Simulation summary

trigonal ordered GaSe₀.₇₅S₀.₂₅ [P3m1], Cuᵢ×, 32-atom supercell, elemental reference states / PBE+D3(BJ) / E_form: 2.0 eV